DFT results

formula  system  theory  remark  Ge-F distance at the transition state (a bond that the reaction forms) [Å]  Ge-H distance at the transition state (a bond that the reaction forms) [Å]  fluorine–hydrogen separation in the transition state for the bond that breaks [Å]  scissile Ge–Ge bond length in the transition-state geometry [Å]  lower bound on the imaginary frequency of the transition state [cm-1]
Si0.5Ge0.5(100)-(2×1), with one H on each dimer atom  etch step (*Ge)(*Si)(*SiH)GeH + HF(g) → (*Si)(*SiH)GeHF + *GeH (HF breaking the Ge-Ge back bond), at the Ge that starts bonded to H at 1.54, Si at 2.40, Si at 2.46 and Ge at 2.44 Å, whose 2.44 Å bond breaks, 1.22 nm² cell  r2SCAN+rVV10  one random arrangement of the alloy  2.05  1.85  1.11  3.13  491